First-principles data

With r²SCAN shifted to the HSE06 gap, we obtain for Rb$_{2}$PuO$_{2}$F$_{4}$ (#12) an onset of direct absorption at 1 per μm of 5.73 eV, a calculated onset above band gap of 1.78 eV, an onset of direct absorption at 10 per μm of 6.22 eV, a direct absorption at 589 nm of 0.00 per μm and an efficiency of an ideal solar cell 0.5 μm thick by direct absorption of 0.0 %.
With DFT-r2SCAN, we obtain for CaAg5SbO6 (P-31c) an energy above hull of 0.0 meV/atom, a cohesive energy of 3.87 eV/atom, a density of 7.09 g/cm³ and a formation energy with spin-orbit coupling of -1.093 eV/atom.
With DFT-r2SCAN, we obtain for Pt$_{5}$InSn (#123) an electrons per atom (filled shells, Sn 5s) of 1.4, a band centre from the Fermi level (filled shells, Sn 5s) of -8.13 eV, an electrons per atom (filled shells, Sn 5p) of 2.7 and a band centre from the Fermi level (filled shells, Sn 5p) of -3.79 eV.
With r²SCAN+rVV10, we obtain for PdSe2I6 (P-1) a formation energy of -0.1 eV/atom.
Calculations on PbMo$_{6}$Se$_{8}$ Chevrel phase with DFT-r2SCAN yield an interband ε2 (0.5 eV) of 6.9, an interband ε2 (0.75 eV) of 9.1, an interband ε2 (1 eV) of 5.0, an interband ε2 (1.25 eV) of 2.8, an interband ε2 (1.5 eV) of 6.8 and an interband ε2 (2 eV) of 11.
Calculations on RbThBS4 (P2_1/m) with r²SCAN with spin–orbit coupling yield a valence spin splitting of 0.00 meV, a valence spin splitting coefficient α of 0.00 eV Å, a conduction spin splitting of 0.00 meV and a conduction spin splitting coefficient α of 0.00 eV Å.
With r²SCAN with spin–orbit coupling, we obtain for MnFeSi (P3m1) a magnetic anisotropy constant of -0.16 MJ/m³, a magnetic anisotropy energy of -0.021 meV per magnetic atom and a spin magnetisation of 0.36 T.
With DFT-r2SCAN, we obtain for Mn4AlSnC2 (P-6m2) a formation energy of 0.0 eV/atom.
Calculations on PrLuO$_{3}$ (#62) with r²SCAN shifted to the HSE06 gap yield a refractive index at 589 nm (along a) of 2.05, a refractive index at 589 nm (along b) of 2.00 and a refractive index at 589 nm (along c) of 2.07.
With r²SCAN+rVV10, we obtain for Cs$_{2}$TeS$_{2}$ (#36) a formation energy of -1.0 eV/atom.
With r²SCAN+U, we obtain for MgMn$_{3}$O(PO$_{4}$)$_{3}$ (#11) a field gradient Vzz (Mg) of -1.49 ×10²¹ V/m², a field gradient's asymmetry (Mg) of 0.71, a quadrupole coupling size (Mg) of 7.16 MHz and a highest NQR line (Mg) of 1.99 MHz.
With DFT-r2SCAN, we obtain for Nb2Al (P42/mnm) a formation energy of -0.3 eV/atom.